DFT results

Crystal  Space group  Case  Theory  Remark  Result
CoNiSi  Pnma  (001) surface, 10.5 Å film  PBEsol  -  average nearest-neighbor distance 2.268 angstrom; distance between the top and bottom atomic planes of the slab 9.344 angstrom; minimum nearest-neighbour distance 2.185 angstrom
MgAu2Ga  P63/mmc  (10-10) surface, 3.8 Å film  r2SCAN  -  average nearest-neighbor distance 2.673 angstrom; distance between the top and bottom atomic planes of the slab 2.652 angstrom; minimum nearest-neighbour distance 2.665 angstrom
MnAu2Zn  -  thin (110)-oriented layer, about 9 Å thick, with Ag for the outermost Au  PBEsol  -  average nearest-neighbor distance 2.695 angstrom; thickness t measured between outermost atomic centres 6.870 angstrom; substituent–host NN distance in the slab 2.709 angstrom
CrIr(101) surface  P4/mmm, No. 123  8.6 Å film  PBEsol  doubtful: the cells may be in different spin or electronic states, so their differences needn't come from the stated change  average nearest-neighbor distance 2.455 angstrom; distance between the top and bottom atomic planes of the slab 6.346 angstrom; minimum nearest-neighbour distance 2.414 angstrom
Ca3PtAl3Sn2  -  thin (10-10)-oriented layer, about 12 Å thick (on the ordered crystal's own axes), with Li for the outermost Ca  PBEsol  -  average nearest-neighbor distance 2.772 angstrom; thickness t measured between outermost atomic centres 10.90 angstrom; substituent–host NN distance in the slab 2.607 angstrom
Zr2Sn2S7Se  Pm, No. 6  2D sheet, 2 layers  HSE06+D3  -  average nearest-neighbor distance 2.548 angstrom; thickness t measured between outermost atomic centres 9.223 angstrom; avg. interlayer spacing 6.165 angstrom
YCuSTe(010) surface  P21/c, No. 14  11.0 Å film  HSE06  -  average nearest-neighbor distance 2.452 angstrom; distance between the top and bottom atomic planes of the slab 10.53 angstrom; minimum nearest-neighbour distance 2.271 angstrom
LaY2ScIn4(10-10) surface  R-3m, No. 166  7.6 Å film  r2SCAN  -  average nearest-neighbor distance 3.138 angstrom; distance between the top and bottom atomic planes of the slab 6.540 angstrom; minimum nearest-neighbour distance 2.998 angstrom
Ir3Co2(10-11) surface  R-3m, No. 166  4.6 Å film  r2SCAN  -  average nearest-neighbor distance 2.471 angstrom; distance between the top and bottom atomic planes of the slab 3.638 angstrom; minimum nearest-neighbour distance 2.435 angstrom
Ru3Rh3Co  R3m  (11-20) surface, 5.3 Å film  r2SCAN  -  average nearest-neighbor distance 2.492 angstrom; distance between the top and bottom atomic planes of the slab 3.873 angstrom; minimum nearest-neighbour distance 2.363 angstrom
Co2ZnSi  -  (110) film, about 11 Å thick (on the ordered crystal's own axes), with Ni for the outermost Co  PBEsol  -  average nearest-neighbor distance 2.352 angstrom; thickness t measured between outermost atomic centres 9.778 angstrom; substituent–host NN distance in the slab 2.273 angstrom
Ir2InGa  P4/mmm  (110) surface, 12.6 Å film  r2SCAN  -  average nearest-neighbor distance 2.627 angstrom; distance between the top and bottom atomic planes of the slab 11.11 angstrom; minimum nearest-neighbour distance 2.525 angstrom